Simulation summary

With DFT-r2SCAN, we obtain for the (001) surface of MoSi2-type Ti2Zn (I4/mmm) (21.4 Å film) (remark: doubtful: it includes the strain energy of another functional's geometry) a surface energy of 2.5 J/m².

With MACE-MPA-0 (machine-learned potential), we obtain for the (11-20) surface of BaCd2Sb2 (P-3m1) (9.7 Å film) a surface energy of 0.4 J/m².

Calculations on the (11-20) face of ordered AlP0.2As0.8 (R3m) (film thickness 4.0 Å) with DFT-PBE yield a surface energy of 0.6 J/m².

Calculations on the (11-20) face of CaMgSi (calcium magnesium silicide) (P-6m2) (film thickness 9.1 Å) with PET-MAD-S 1.6 (machine-learned potential) yield a surface energy of 1.0 J/m².